Calculated properties

* hexagonal NiSe (space group P63/mmc), +2% biaxial strain in the (11-20) plane: PET-MAD-S 1.6 (machine-learned potential) E_strained − E_unstrained 4.128 meV/atom, mean biaxial stress (tension positive) 2.059 GPa
* Ba2LaSbO6 (space group R-3), shear strain of +1.5% between the [1-100] and [11-20] directions: DFT (r2SCAN) E_strained − E_unstrained 0.400 meV/atom, shear stress component 0.633 GPa